Relaxed structures from a DFT study of Si on Ge's site in free-standing monolayer GeSe (puckered)

They can include metastable forms and reference structures, such as a clean host or a free molecule. Learned potentials proposed many of the starting structures, and made any amorphous part.

A slab (Ge49Se50Si), relaxed in HSE06:
100
Lattice="18.9911 0 0 0 23.0254 0 0 0 19" pbc="T T F"
Ge 18.935 22.729 7.645
Ge 3.537 22.859 7.554
Se 1.824 20.966 7.669
Ge 3.831 18.281 7.938
Ge 18.959 18.293 7.951
Ge 15.149 18.355 8.028
Se 17.003 21.147 7.998
Ge 15.171 22.991 7.976
Ge 11.328 0.022 8.121
Se 1.996 2.947 8.125
Se 17.166 2.897 8.065
Ge 15.198 4.586 8.103
Ge 0.055 4.651 8.132
Ge 15.198 9.126 8.135
Ge -0.002 9.184 8.13
Ge 3.811 13.754 8.087
Ge 7.629 13.753 8.125
Ge 11.39 13.773 8.127
Ge 15.166 13.784 8.109
Ge 18.974 13.758 8.066
Se 1.892 16.585 8.088
Se 17.04 16.599 8.145
Ge 7.553 18.411 8.077
Ge 11.355 18.438 8.097
Ge 7.457 0.106 8.246
Se 13.3 2.834 8.198
Ge 7.562 4.529 8.222
Ge 11.363 4.546 8.174
Ge 3.895 4.645 8.181
Ge 11.432 9.136 8.161
Ge 3.823 9.221 8.155
Ge 7.637 9.204 8.172
Se 1.897 12.033 8.212
Se 5.723 12.03 8.243
Se 17.06 12.046 8.218
Se 5.744 16.571 8.157
Se 9.46 16.715 8.248
Se 13.229 16.667 8.208
Se 13.253 21.307 8.16
Se 9.386 21.362 8.231
Se 9.464 2.81 8.345
Se 9.519 7.436 8.274
Se 13.319 7.379 8.29
Se 17.114 7.414 8.266
Se 1.918 7.487 8.258
Se 5.727 7.498 8.281
Se 9.525 12.015 8.272
Se 13.281 12.047 8.257
Se 5.509 21.446 8.356
Se 5.64 2.818 8.482
Si 2.473 1.072 9.5
Se 0.268 0.371 10.088
Ge 1.919 20.672 10.191
Se 15.34 0.545 10.425
Ge 17.327 2.22 10.45
Se 3.747 18.873 10.373
Se 0.018 18.963 10.386
Se 3.789 14.356 10.531
Se 18.975 14.359 10.508
Se 7.505 19.041 10.528
Se 11.365 19.044 10.538
Se 15.193 18.977 10.472
Ge 17.105 20.681 10.481
Se 11.431 0.516 10.588
Ge 13.373 2.24 10.639
Se 15.258 5.036 10.579
Se 0.042 5.124 10.587
Se 11.421 5.1 10.629
Se 3.814 5.234 10.626
Se 7.617 5.201 10.649
Se 11.426 9.718 10.614
Se 15.203 9.741 10.578
Se 3.801 9.781 10.61
Se 7.621 9.762 10.629
Se 18.981 9.774 10.578
Se 7.606 14.354 10.574
Se 11.377 14.392 10.575
Se 15.168 14.385 10.559
Ge 1.886 16.093 10.572
Ge 5.695 16.085 10.624
Ge 17.08 16.099 10.612
Ge 13.293 20.736 10.616
Se 7.535 0.54 10.715
Ge 13.351 6.784 10.739
Ge 17.123 6.818 10.721
Ge 1.901 6.924 10.715
Ge 9.542 6.885 10.73
Ge 5.714 6.951 10.745
Ge 1.888 11.511 10.678
Ge 5.716 11.501 10.708
Ge 9.537 11.47 10.73
Ge 13.307 11.464 10.711
Ge 17.078 11.496 10.677
Ge 9.476 16.112 10.7
Ge 13.271 16.125 10.668
Ge 5.54 20.685 10.75
Ge 9.42 20.773 10.668
Ge 9.486 2.211 10.802
Ge 5.728 2.491 10.982
Se 3.535 1.372 11.446

A slab (Ge49Se50Si, charge -1, net moment 1 μB), relaxed in r2SCAN+rVV10:
100
Lattice="18.8253 0 0 0 23.1651 0 0 0 19" pbc="T T F"
Ge 3.208 23.078 7.562
Ge 0.163 22.916 7.771
Se 1.814 20.997 7.98
Ge 15.073 23.003 8.102
Se 17.003 2.926 8.21
Se 1.972 3.076 8.182
Ge 15.057 4.605 8.22
Ge 0.016 4.713 8.244
Ge 3.801 18.43 8.206
Ge 18.782 18.42 8.23
Se 16.872 21.225 8.189
Ge 11.253 23.076 8.244
Se 13.179 2.862 8.331
Ge 7.501 4.548 8.312
Ge 11.262 4.566 8.282
Ge 3.897 4.726 8.308
Ge 0.001 9.266 8.335
Ge 3.775 13.876 8.346
Ge 18.813 13.877 8.335
Ge 7.486 18.538 8.326
Ge 11.267 18.49 8.336
Ge 15.031 18.469 8.293
Ge 7.395 23.105 8.296
Se 9.389 2.836 8.445
Se 1.902 7.561 8.444
Ge 11.326 9.239 8.359
Ge 15.063 9.232 8.351
Ge 3.789 9.298 8.354
Ge 7.568 9.297 8.375
Ge 7.553 13.868 8.379
Ge 11.289 13.887 8.391
Ge 15.041 13.888 8.377
Se 1.876 16.71 8.355
Se 5.69 16.7 8.431
Se 16.891 16.7 8.429
Se 13.145 21.348 8.367
Se 9.355 21.387 8.406
Se 5.512 21.466 8.397
Se 5.586 2.846 8.538
Se 9.432 7.535 8.454
Se 13.197 7.491 8.472
Se 16.958 7.516 8.464
Se 5.68 7.585 8.473
Se 5.663 12.143 8.494
Se 9.433 12.13 8.518
Se 1.882 12.15 8.473
Se 13.166 12.154 8.507
Se 16.923 12.152 8.479
Se 13.132 16.737 8.474
Se 9.376 16.792 8.498
Si 2.359 1.136 9.499
Se 0.198 0.433 10.236
Se 15.18 0.538 10.538
Ge 1.889 20.788 10.494
Ge 17.131 2.215 10.602
Se 3.738 19.033 10.63
Se 11.325 0.515 10.691
Se 0.044 5.149 10.711
Se 11.315 5.139 10.741
Se 15.112 5.086 10.697
Se 15.049 19.06 10.736
Se 18.818 19.071 10.664
Ge 16.938 20.824 10.652
Se 7.465 0.517 10.762
Ge 13.247 2.224 10.765
Se 7.552 5.218 10.75
Se 3.788 5.251 10.766
Se 3.768 9.845 10.813
Se 7.553 9.839 10.836
Se 11.319 9.796 10.818
Se 15.068 9.819 10.801
Se 18.823 9.838 10.789
Se 3.757 14.476 10.786
Se 7.531 14.451 10.829
Se 11.275 14.468 10.84
Se 15.043 14.46 10.829
Se 18.818 14.473 10.776
Ge 1.873 16.224 10.826
Se 7.465 19.145 10.768
Se 11.275 19.118 10.773
Ge 13.182 20.813 10.836
Ge 5.539 20.885 10.798
Ge 9.381 2.19 10.891
Ge 13.222 6.824 10.902
Ge 16.967 6.841 10.901
Ge 1.888 6.935 10.886
Ge 9.452 6.904 10.892
Ge 5.681 6.962 10.923
Ge 1.877 11.574 10.925
Ge 5.663 11.569 10.947
Ge 16.936 11.563 10.925
Ge 5.652 16.202 10.889
Ge 9.393 16.209 10.945
Ge 13.163 16.21 10.928
Ge 16.924 16.201 10.888
Ge 9.361 20.858 10.86
Ge 5.682 2.45 11.026
Ge 13.181 11.545 10.951
Ge 9.455 11.554 10.965
Se 3.487 1.359 11.438

A slab (Ge49Se50Si, charge -1, net moment 1 μB), relaxed in r2SCAN+rVV10:
100
Lattice="18.8253 0 0 0 23.1651 0 0 0 19" pbc="T T F"
Se 5.862 20.965 7.51
Ge 3.727 18.49 7.64
Ge 3.767 13.874 7.75
Se 1.793 21.338 7.653
Ge 7.49 22.914 7.719
Ge 18.742 23.045 7.678
Ge 7.551 9.285 7.846
Ge 15.07 13.81 7.83
Ge 18.812 13.827 7.791
Ge 7.537 13.919 7.786
Se 1.836 16.73 7.813
Se 5.668 16.858 7.785
Ge 11.308 18.338 7.751
Ge 15.042 18.4 7.77
Ge 18.776 18.455 7.761
Ge 7.52 18.699 7.781
Ge 15.045 23.147 7.829
Ge 7.444 4.519 7.941
Ge 11.208 4.573 7.912
Ge 15.012 4.665 7.916
Ge 11.292 9.249 7.876
Ge 15.051 9.213 7.904
Ge 18.817 9.235 7.871
Ge 3.771 9.277 7.851
Se 1.893 12.128 7.927
Se 5.654 12.156 7.921
Se 9.414 12.19 7.939
Ge 11.307 13.923 7.867
Se 9.493 16.614 7.872
Se 13.223 16.646 7.935
Se 16.922 16.687 7.874
Se 9.501 21.369 7.94
Se 16.874 21.371 7.917
Ge 11.303 23.135 7.854
Se 13.146 2.905 8.022
Se 1.908 2.951 8.001
Se 16.937 2.971 7.978
Ge 3.825 4.637 7.966
Ge 0.005 4.689 7.951
Se 1.893 7.535 8.008
Se 9.406 7.526 8.006
Se 13.153 7.496 8.048
Se 16.95 7.482 8.049
Se 5.665 7.568 7.984
Se 13.184 12.102 7.961
Se 16.953 12.074 7.958
Se 13.193 21.424 7.957
Se 9.338 2.822 8.059
Se 5.543 2.813 8.266
Ge 3.572 22.708 8.809
Si 2.225 1.327 9.668
Ge 5.435 20.974 9.956
Se 3.715 19.069 10.079
Ge 1.94 20.852 10.141
Se 7.388 0.341 10.233
Se 0.066 0.546 10.179
Se 0.018 14.448 10.23
Se 3.784 14.527 10.172
Se 7.503 14.528 10.223
Ge 5.659 16.302 10.244
Se 11.332 18.996 10.203
Se 15.056 19.014 10.223
Se 18.786 19.008 10.205
Se 7.53 19.069 10.237
Se 11.288 0.511 10.317
Se 15.1 0.599 10.282
Se 0.024 9.848 10.313
Se 15.066 9.813 10.339
Se 3.779 9.872 10.297
Se 7.535 9.898 10.287
Se 11.274 9.879 10.314
Se 11.322 14.401 10.33
Se 15.103 14.395 10.28
Ge 1.877 16.222 10.274
Ge 9.434 16.23 10.309
Ge 16.96 16.168 10.34
Ge 16.98 2.344 10.398
Se 0.03 5.215 10.387
Se 11.249 5.178 10.358
Se 15.049 5.19 10.38
Se 3.785 5.327 10.379
Se 7.516 5.262 10.352
Ge 1.894 11.597 10.391
Ge 5.654 11.626 10.38
Ge 9.414 11.637 10.394
Ge 13.183 11.587 10.409
Ge 16.943 11.554 10.419
Ge 13.208 16.111 10.404
Ge 9.416 20.716 10.393
Ge 13.17 20.725 10.388
Ge 16.938 20.714 10.366
Ge 9.266 2.08 10.472
Ge 13.149 2.277 10.462
Ge 13.137 6.903 10.498
Ge 16.946 6.927 10.508
Ge 1.886 7.01 10.472
Ge 5.669 7.035 10.45
Ge 9.406 6.958 10.459
Ge 5.784 2.406 10.73
Se 3.432 1.831 11.49

A slab (Ge49Se50Si, charge -1, net moment 1 μB), relaxed in r2SCAN+rVV10:
100
Lattice="18.8253 0 0 0 23.1651 0 0 0 19" pbc="T T F"
Ge 3.595 22.989 7.542
Se 1.853 21.108 7.635
Ge 0.008 22.952 7.716
Ge 3.815 18.417 7.899
Ge 3.776 13.84 8.042
Ge 18.817 13.838 8.033
Ge 7.499 18.478 8.022
Ge 15.048 18.491 8.021
Ge 18.823 18.476 7.951
Se 16.884 21.344 8.008
Ge 15.019 23.116 8.002
Ge 0.008 9.175 8.124
Ge 3.758 9.213 8.132
Ge 7.557 9.239 8.142
Ge 11.312 9.229 8.121
Ge 15.087 9.156 8.124
Ge 7.544 13.85 8.076
Ge 11.303 13.848 8.083
Ge 15.065 13.859 8.072
Se 5.705 16.643 8.089
Se 1.874 16.736 8.066
Se 16.923 16.751 8.145
Ge 11.27 18.508 8.051
Se 13.128 21.398 8.144
Ge 11.231 23.139 8.1
Ge 7.428 0.031 8.194
Se 1.999 2.874 8.18
Ge 0.032 4.527 8.212
Ge 7.497 4.529 8.208
Ge 3.857 4.589 8.182
Ge 11.276 4.553 8.179
Ge 15.062 4.598 8.156
Se 1.88 12.114 8.195
Se 5.66 12.112 8.21
Se 9.444 12.103 8.229
Se 13.191 12.127 8.229
Se 16.931 12.117 8.21
Se 9.397 16.775 8.192
Se 13.156 16.773 8.175
Se 9.33 21.43 8.199
Se 16.944 2.846 8.266
Se 13.185 2.853 8.272
Se 16.972 7.428 8.306
Se 1.89 7.466 8.299
Se 5.666 7.522 8.29
Se 9.436 7.501 8.266
Se 13.186 7.466 8.28
Se 5.523 21.504 8.303
Se 9.39 2.829 8.356
Se 5.613 2.792 8.491
Si 2.547 0.96 9.518
Se 0.346 0.363 10.139
Ge 1.946 20.882 10.156
Se 3.746 18.975 10.321
Se 0.049 19.163 10.379
Se 15.077 0.435 10.474
Se 7.537 14.446 10.519
Se 3.755 14.474 10.476
Se 11.303 14.479 10.526
Se 15.062 14.482 10.518
Se 18.822 14.47 10.466
Ge 1.877 16.213 10.541
Se 7.465 19.105 10.476
Se 11.273 19.093 10.494
Se 15.086 19.114 10.46
Ge 16.982 20.872 10.478
Se 11.298 0.475 10.567
Se 0.042 5.091 10.649
Se 15.092 5.101 10.626
Se 3.79 5.204 10.629
Se 7.565 5.244 10.626
Se 11.316 5.165 10.618
Se 0.002 9.831 10.559
Se 3.764 9.845 10.571
Se 7.551 9.847 10.587
Se 11.327 9.813 10.575
Se 15.081 9.805 10.561
Ge 5.647 16.201 10.558
Ge 9.405 16.189 10.646
Ge 13.184 16.22 10.63
Ge 16.948 16.211 10.598
Ge 9.363 20.825 10.636
Ge 13.169 20.818 10.598
Se 7.496 0.477 10.667
Ge 13.252 2.183 10.707
Ge 16.878 2.239 10.688
Ge 9.471 6.94 10.724
Ge 13.21 6.886 10.733
Ge 13.207 11.542 10.683
Ge 1.875 11.571 10.658
Ge 5.656 11.57 10.673
Ge 9.453 11.563 10.685
Ge 16.944 11.552 10.667
Ge 5.516 20.762 10.702
Ge 9.399 2.169 10.8
Ge 16.978 6.825 10.766
Ge 1.882 6.877 10.758
Ge 5.659 6.949 10.75
Ge 5.769 2.431 10.986
Se 3.629 1.272 11.458

A slab (Ge49Se50Si, charge -1, net moment 1 μB), relaxed in HSE06:
100
Lattice="18.9911 0 0 0 23.0254 0 0 0 19" pbc="T T F"
Se 5.929 20.79 7.502
Ge 3.752 18.364 7.633
Ge 11.416 18.186 7.746
Se 1.784 21.173 7.659
Ge 7.57 22.753 7.73
Ge 18.903 22.899 7.701
Ge 18.978 13.727 7.808
Ge 3.796 13.782 7.762
Ge 7.604 13.841 7.8
Se 9.602 16.45 7.84
Se 1.84 16.604 7.794
Se 5.71 16.739 7.757
Ge 15.177 18.267 7.777
Ge 18.933 18.327 7.77
Ge 7.57 18.6 7.776
Ge 15.173 0 7.868
Ge 3.808 9.235 7.893
Ge 7.618 9.244 7.886
Ge 11.389 9.206 7.922
Ge 18.983 9.191 7.918
Se 1.909 12.027 7.928
Se 5.701 12.069 7.918
Se 9.496 12.113 7.937
Ge 15.204 13.71 7.853
Ge 11.401 13.856 7.892
Se 13.354 16.501 7.924
Se 17.07 16.555 7.869
Se 9.592 21.211 7.939
Se 17.012 21.239 7.934
Ge 11.399 22.999 7.884
Se 17.089 2.972 8.012
Ge 7.511 4.52 7.996
Ge 3.857 4.647 8.027
Ge 11.302 4.565 7.965
Ge 0.001 4.7 8.017
Ge 15.139 4.662 7.974
Se 1.912 7.49 8.034
Se 5.718 7.524 8.008
Se 9.488 7.481 8.037
Ge 15.175 9.177 7.95
Se 13.302 12.01 7.962
Se 17.107 11.971 7.962
Se 13.311 21.297 7.97
Se 9.416 2.813 8.09
Se 13.257 2.894 8.05
Se 1.924 2.959 8.056
Se 13.266 7.45 8.079
Se 17.091 7.439 8.07
Se 5.591 2.821 8.295
Ge 3.572 22.551 8.775
Si 2.232 1.302 9.679
Ge 5.452 20.838 9.942
Se 3.736 18.915 10.078
Ge 1.938 20.686 10.148
Se 7.45 0.309 10.236
Se 0.079 0.526 10.2
Se 0.02 14.338 10.247
Se 3.814 14.43 10.183
Se 7.563 14.437 10.236
Ge 5.706 16.215 10.221
Se 11.435 18.839 10.2
Se 7.597 18.916 10.24
Se 15.186 18.871 10.231
Se 18.941 18.864 10.221
Se 11.381 0.495 10.347
Se 15.234 0.603 10.321
Se 3.817 9.814 10.34
Se 7.601 9.85 10.325
Se 15.243 14.28 10.307
Ge 1.89 16.119 10.259
Ge 9.515 16.141 10.283
Ge 17.111 16.056 10.338
Ge 17.134 2.343 10.423
Se 7.58 5.238 10.41
Se 11.345 5.153 10.411
Se 15.178 5.163 10.437
Se 3.824 5.322 10.439
Se 0.026 9.782 10.361
Se 11.368 9.831 10.357
Se 15.196 9.758 10.386
Ge 1.911 11.536 10.399
Ge 13.295 11.543 10.414
Ge 17.092 11.495 10.429
Ge 5.705 11.579 10.383
Ge 9.497 11.594 10.397
Se 11.427 14.295 10.36
Ge 13.33 16.001 10.4
Ge 9.496 20.559 10.389
Ge 13.277 20.577 10.392
Ge 17.077 20.574 10.376
Ge 9.333 2.051 10.492
Ge 13.255 2.271 10.486
Se 0.018 5.221 10.451
Ge 9.485 6.935 10.492
Ge 13.249 6.878 10.531
Ge 17.082 6.923 10.533
Ge 1.906 7.008 10.502
Ge 5.723 7.025 10.479
Ge 5.816 2.378 10.749
Se 3.465 1.769 11.498

A slab (Ge49Se50Si, charge -2), relaxed in r2SCAN+rVV10:
100
Lattice="18.8253 0 0 0 23.1651 0 0 0 19" pbc="T T F"
Se 1.682 21.347 7.516
Se 5.964 20.88 7.585
Ge 3.699 18.528 7.676
Ge 18.635 23.057 7.684
Se 5.628 16.883 7.844
Ge 11.33 18.209 7.784
Ge 15.025 18.315 7.828
Ge 7.557 22.855 7.781
Ge 3.749 13.868 7.909
Se 9.53 16.471 7.909
Se 1.831 16.755 7.912
Ge 18.738 18.449 7.898
Ge 7.504 18.717 7.891
Ge 11.292 23.104 7.945
Ge 15.035 23.127 7.905
Ge 15.076 13.749 7.985
Ge -0.002 13.809 7.958
Ge 7.499 13.954 7.963
Se 13.241 16.534 8.015
Se 16.915 16.63 7.959
Se 9.537 21.307 8.038
Se 16.831 21.339 7.98
Se 13.185 21.412 8.013
Se 16.919 3.042 8.105
Ge 3.812 4.65 8.143
Ge 7.451 4.569 8.116
Ge 11.214 4.63 8.083
Ge 0.005 4.748 8.139
Ge 14.994 4.725 8.091
Ge 0.006 9.239 8.101
Ge 3.774 9.275 8.082
Ge 7.531 9.303 8.078
Ge 11.272 9.319 8.113
Se 1.894 12.107 8.121
Se 13.186 12.051 8.116
Se 5.637 12.164 8.122
Se 9.364 12.224 8.128
Ge 11.27 13.962 8.06
Se 9.355 2.881 8.191
Se 1.878 3.003 8.155
Se 13.141 2.952 8.165
Se 1.907 7.531 8.235
Se 5.66 7.57 8.222
Se 9.398 7.567 8.233
Ge 15.049 9.291 8.15
Se 16.993 12.041 8.15
Ge 3.538 22.881 8.22
Se 16.942 7.519 8.262
Se 13.141 7.58 8.271
Se 5.57 2.845 8.375
Si 2.242 1.177 9.645
Ge 5.021 21.385 9.852
Ge 2.013 21.094 9.975
Se 3.689 19.223 10.072
Se 0.035 0.5 10.194
Se 11.375 18.916 10.229
Se 7.425 0.315 10.293
Se 3.76 14.568 10.302
Ge 5.601 16.395 10.313
Se 7.62 18.874 10.347
Se 15.029 18.974 10.264
Se 18.743 18.958 10.318
Se 11.293 0.493 10.403
Se 15.094 0.584 10.357
Se 15.127 14.361 10.416
Se 0.034 14.505 10.376
Se 7.447 14.641 10.377
Ge 16.957 16.208 10.44
Ge 1.873 16.287 10.376
Ge 9.362 16.374 10.367
Ge 16.936 20.644 10.443
Ge 13.165 20.671 10.433
Ge 16.991 2.311 10.49
Se 7.523 5.249 10.549
Se 11.252 5.202 10.538
Se 0.043 9.844 10.541
Se 3.781 9.889 10.523
Se 7.517 9.932 10.509
Se 11.246 9.956 10.543
Se 11.323 14.372 10.51
Ge 13.211 16.049 10.512
Ge 9.429 20.565 10.49
Ge 9.272 2.058 10.58
Ge 13.148 2.251 10.583
Se 0.012 5.225 10.589
Se 15.034 5.219 10.562
Se 3.786 5.275 10.58
Se 15.073 9.858 10.583
Ge 1.896 11.609 10.591
Ge 16.964 11.571 10.621
Ge 5.639 11.658 10.581
Ge 9.385 11.706 10.584
Ge 13.168 11.678 10.572
Ge 13.13 6.936 10.704
Ge 1.899 6.977 10.69
Ge 5.659 6.996 10.679
Ge 9.398 6.965 10.671
Ge 16.936 6.953 10.709
Ge 5.794 2.331 10.818
Se 3.465 1.628 11.484

A slab (Ge49Se50Si, charge -2), relaxed in r2SCAN+rVV10:
100
Lattice="18.8253 0 0 0 23.1651 0 0 0 19" pbc="T T F"
Ge 3.782 22.754 7.565
Se 1.924 21.139 8.319
Ge 11.227 18.337 8.441
Ge 7.511 18.412 8.442
Se 13.124 16.674 8.536
Ge 3.818 18.536 8.502
Ge 18.805 18.612 8.514
Ge 15.018 22.871 8.5
Ge 7.536 0.037 8.584
Ge 3.748 13.84 8.556
Ge 7.509 13.814 8.551
Ge 0.018 13.905 8.568
Ge 11.308 13.941 8.584
Ge 15.083 13.969 8.592
Se 9.327 16.621 8.611
Se 5.639 16.701 8.618
Se 16.945 16.843 8.618
Se 1.898 16.864 8.616
Ge 15.069 18.627 8.593
Se 16.798 21.133 8.573
Se 9.378 21.429 8.627
Se 5.673 21.478 8.628
Ge 11.305 23.071 8.569
Ge 11.352 4.627 8.726
Ge 0.014 9.233 8.715
Ge 11.36 9.241 8.671
Ge 15.102 9.231 8.668
Ge 3.766 9.25 8.723
Ge 7.58 9.299 8.698
Se 1.865 12.13 8.749
Se 5.604 12.085 8.711
Se 9.427 12.129 8.663
Se 13.218 12.223 8.711
Se 16.959 12.203 8.739
Se 13.05 21.243 8.676
Ge 0.458 0.119 8.837
Se 13.228 2.891 8.824
Ge 15.211 4.503 8.786
Ge 7.511 4.609 8.798
Se 9.438 2.93 8.861
Ge 0.107 4.403 8.873
Se 1.889 7.514 8.912
Se 9.457 7.55 8.86
Se 13.236 7.5 8.862
Se 16.97 7.508 8.886
Se 5.692 7.581 8.897
Se 17.038 2.713 9.002
Se 5.634 2.885 9.027
Ge 3.828 4.671 8.979
Si 2.717 0.812 9.431
Se 2.089 3.074 9.824
Se 11.167 18.913 10.896
Se 3.826 19.106 10.945
Se 7.47 19.099 10.861
Ge 1.971 20.888 10.855
Se 14.941 0.316 10.985
Se 11.293 0.484 11.037
Se 7.482 14.381 10.997
Se 3.741 14.498 10.983
Se 11.269 14.457 11.02
Se 0.018 14.573 10.983
Se 15.079 14.596 11.022
Ge 13.182 16.348 11.005
Se 0.044 19.19 10.959
Ge 16.991 20.979 11.026
Se 7.605 0.465 11.072
Se 11.348 9.938 11.085
Se 15.083 9.931 11.086
Se 18.813 9.911 11.141
Se 7.577 9.952 11.122
Ge 9.473 11.699 11.129
Ge 9.367 16.13 11.083
Ge 5.655 16.179 11.072
Ge 1.899 16.291 11.061
Ge 16.951 16.341 11.063
Se 14.925 18.846 11.052
Ge 13.096 20.566 11.13
Ge 9.374 20.713 11.056
Ge 5.585 20.948 11.102
Se 18.659 0.003 11.246
Ge 13.213 2.134 11.229
Se 11.35 5.206 11.177
Se 15.109 5.173 11.216
Se 0.001 5.265 11.25
Se 7.585 5.282 11.23
Se 3.756 9.884 11.155
Ge 1.877 11.626 11.217
Ge 5.654 11.63 11.185
Ge 13.209 11.681 11.163
Ge 16.946 11.663 11.193
Ge 9.444 2.202 11.275
Ge 13.243 6.909 11.315
Ge 16.943 6.949 11.348
Ge 9.491 6.963 11.314
Se 3.82 0.376 11.403
Ge 16.936 1.822 11.389
Ge 5.665 2.101 11.435
Se 3.901 5.456 11.379
Ge 1.88 7.031 11.382
Ge 5.793 7.128 11.376

A slab (Ge49Se50Si, charge -2), relaxed in r2SCAN+rVV10:
100
Lattice="18.8253 0 0 0 23.1651 0 0 0 19" pbc="T T F"
Ge 2.944 0.096 7.505
Ge 0.344 23.021 7.585
Se 1.852 20.997 8.035
Se 1.958 3.195 8.307
Ge 15.093 22.811 8.292
Se 16.966 3.018 8.373
Ge 15.019 4.665 8.433
Ge 18.808 4.799 8.428
Ge 3.811 18.44 8.442
Se 13.175 2.886 8.537
Ge 7.515 4.579 8.536
Ge 11.258 4.578 8.507
Ge 3.916 4.788 8.511
Ge 18.794 18.46 8.491
Se 16.774 20.982 8.478
Ge 7.444 22.944 8.462
Ge 11.281 23 8.516
Ge -0.001 9.318 8.633
Se 1.881 16.715 8.631
Se 5.683 21.221 8.55
Se 5.596 2.895 8.695
Se 9.39 2.85 8.651
Se 1.901 7.607 8.701
Se 16.941 7.585 8.729
Ge 3.792 9.34 8.656
Ge 11.314 9.323 8.707
Ge 15.047 9.31 8.681
Ge 7.569 9.356 8.711
Ge 3.778 13.908 8.679
Ge 18.813 13.913 8.665
Se 5.704 16.722 8.744
Se 16.893 16.748 8.735
Ge 11.28 18.379 8.708
Ge 15.035 18.535 8.679
Ge 7.513 18.556 8.689
Se 9.426 21.3 8.718
Se 13.113 21.258 8.704
Se 5.687 7.634 8.756
Se 9.436 7.602 8.764
Se 13.177 7.574 8.776
Se 1.882 12.184 8.791
Se 5.656 12.165 8.837
Se 16.929 12.18 8.82
Ge 7.541 13.904 8.759
Ge 15.052 13.937 8.758
Ge 11.288 13.953 8.823
Se 9.421 12.174 8.883
Se 13.174 12.206 8.869
Se 9.381 16.712 8.89
Se 13.134 16.653 8.87
Si 2.298 1.175 9.524
Se 0.129 0.439 10.137
Ge 1.892 20.91 10.549
Se 15.201 0.531 10.684
Ge 17.168 2.185 10.732
Se 3.711 19.104 10.838
Se 7.443 0.498 10.91
Se 11.332 0.541 10.934
Se 15.1 5.117 10.919
Se 0.032 5.165 10.91
Se 0.045 19.129 10.907
Ge 16.914 20.8 10.911
Ge 13.288 2.212 10.96
Se 11.312 5.134 10.973
Se 3.782 5.248 10.984
Se 7.549 5.216 10.989
Ge 5.582 20.883 10.956
Ge 9.345 2.174 11.087
Ge 1.884 6.932 11.128
Ge 16.962 6.855 11.146
Se 0.006 9.842 11.094
Se 3.754 9.847 11.121
Se 15.074 9.842 11.138
Se 0.007 14.519 11.094
Se 3.748 14.511 11.109
Ge 1.878 16.285 11.1
Se 7.5 19.097 11.141
Se 11.278 19.064 11.143
Ge 5.634 2.415 11.171
Ge 13.207 6.828 11.181
Ge 9.451 6.891 11.176
Ge 5.675 6.953 11.187
Se 7.537 9.85 11.176
Se 11.315 9.848 11.171
Ge 1.875 11.585 11.236
Se 7.485 14.464 11.211
Se 15.092 14.483 11.21
Ge 5.633 16.248 11.2
Ge 16.948 16.264 11.19
Se 15.021 18.986 11.151
Ge 9.387 20.813 11.185
Ge 13.178 20.756 11.187
Ge 5.647 11.575 11.28
Ge 9.434 11.591 11.317
Ge 13.19 11.588 11.3
Ge 16.951 11.578 11.255
Se 11.269 14.406 11.286
Ge 9.391 16.181 11.33
Ge 13.167 16.194 11.307
Se 3.418 1.35 11.495

A slab (Ge49Se50Si, charge -2), relaxed in HSE06:
100
Lattice="18.9911 0 0 0 23.0254 0 0 0 19" pbc="T T F"
Ge 3.805 22.618 7.549
Se 1.954 20.981 8.286
Ge 11.318 18.17 8.398
Ge 7.576 18.263 8.402
Ge 3.776 13.722 8.501
Ge 7.567 13.699 8.499
Ge 0.015 13.801 8.513
Ge 11.406 13.851 8.538
Ge 15.213 13.878 8.539
Se 9.396 16.456 8.537
Se 13.223 16.51 8.459
Se 1.92 16.729 8.547
Se 17.095 16.721 8.545
Ge 3.85 18.406 8.469
Ge 18.979 18.482 8.479
Ge 15.131 22.685 8.509
Ge 7.606 0.028 8.588
Ge 11.456 9.175 8.643
Ge 15.232 9.156 8.639
Se 5.643 11.962 8.633
Se 9.499 12.019 8.58
Se 13.336 12.129 8.63
Se 5.682 16.559 8.552
Ge 15.212 18.517 8.566
Se 16.919 20.934 8.561
Se 13.147 21.064 8.65
Se 5.72 21.334 8.589
Se 9.455 21.272 8.6
Ge 11.396 22.909 8.572
Ge 11.453 4.587 8.75
Ge 0.007 9.155 8.686
Ge 3.795 9.178 8.697
Ge 7.644 9.233 8.672
Se 1.873 12.016 8.674
Se 17.107 12.101 8.663
Ge 0.468 0.079 8.842
Se 13.345 2.846 8.841
Ge 15.346 4.457 8.813
Ge 7.573 4.577 8.827
Se 13.348 7.428 8.834
Se 9.543 7.48 8.83
Se 9.516 2.893 8.873
Ge 0.122 4.35 8.92
Se 1.899 7.437 8.878
Se 17.112 7.429 8.854
Se 5.739 7.509 8.86
Se 17.191 2.668 9.038
Ge 3.858 4.635 9.017
Se 5.683 2.852 9.059
Si 2.73 0.781 9.445
Se 2.124 3.033 9.885
Se 7.532 18.923 10.822
Ge 1.993 20.73 10.823
Se 3.768 14.364 10.93
Se 0.018 14.456 10.931
Ge 13.3 16.23 10.93
Se 11.249 18.721 10.861
Se 0.06 19.017 10.932
Se 3.864 18.951 10.918
Se 15.06 0.243 10.995
Se 11.386 0.436 11.043
Se 11.449 9.88 11.05
Se 15.212 9.866 11.049
Se 7.532 14.24 10.951
Se 11.352 14.311 10.98
Se 15.217 14.479 10.972
Ge 5.696 16.046 11.005
Ge 9.441 15.988 11.013
Ge 1.917 16.169 10.991
Ge 17.099 16.227 10.992
Se 15.026 18.653 11.03
Ge 9.445 20.532 11.02
Ge 17.152 20.797 11.018
Se 7.673 0.413 11.081
Se 3.778 9.805 11.126
Se 18.97 9.835 11.107
Se 7.638 9.879 11.092
Ge 1.885 11.549 11.148
Ge 5.7 11.554 11.112
Ge 9.551 11.642 11.051
Ge 13.323 11.624 11.087
Ge 17.091 11.595 11.122
Ge 13.186 20.376 11.098
Ge 5.631 20.801 11.057
Ge 13.324 2.079 11.237
Se 15.237 5.14 11.232
Se 11.448 5.17 11.194
Se 7.653 5.261 11.248
Se 18.801 22.939 11.245
Ge 9.525 2.16 11.279
Se 0.002 5.242 11.273
Ge 9.574 6.938 11.29
Ge 13.357 6.877 11.293
Ge 17.09 6.919 11.324
Ge 5.837 7.115 11.346
Se 3.86 0.29 11.392
Ge 17.069 1.744 11.405
Se 3.934 5.445 11.401
Ge 1.897 7.018 11.356
Ge 5.708 2.034 11.451
